Simulation summary

A Zn atom (bonded to 4 O; 3.74 Å from the defect) at an O vacancy with one H 2.1 Å away (charge -1; as H on metal; the missing O was bonded to 3 In; the metals nearest to the vacant site are In at 1.8 Å, In at 2.1 Å, In at 2.5 Å, In at 3.7 Å and In at 3.7 Å) in amorphous multicomponent oxide with In, Ga and Zn cations in a mole ratio of 3:1:2 was studied in r2SCAN (remark: such values missed their lab check; a learned potential made the glass; the structure isn't a minimum in HSE06; it may ionize in a larger cell; metals trap two of the electrons, and in HSE06 such forms are almost never as stable as charge +1), where its zinc-67 quadrupolar coupling C_Q equals -29.7 MHz and its ηQ equals 0.32.
Within ωB97X-D3(BJ), gaseous Ta(CH3)3(PH2)Cl is found to have an electric dipole moment of 2.05 D.
An O atom (neighbours Ga at 1.81 Å (which has 4 O), Zn at 1.93 Å (4 O), Zn at 1.93 Å (4 O)) in low-density a-InGaZnO4 (ρ = 5.53 g/cm³) (defect-free, quenched sample 8, 1 eV broadening, energy scale calibrated to ZnO's measured peak) was studied in r2SCAN with a full core hole (remark: not checked against measurements; a learned potential made the glass), where its O K-edge XAS cross section at the maximum of the sole peak equals 1.20 Mb.
A Sc-on-Mo substitution in 2H-molybdenum diselenide (space group P63/mmc, no. 194) was studied in r2SCAN+rVV10, where its net atomic charge of Sc from Bader analysis, defect charge state -2 equals 1.59 e and its net atomic charge of Sc from Bader analysis, defect charge state -3 equals 1.58 e.